Within r²SCAN, the antiphase boundary on (3 1 0) with displacement vector 1/2[1 -1 1] in CsCl-type OsAl is found to have a distance from the center of the largest interstitial hole to the nearest nucleus of 1.77 Å.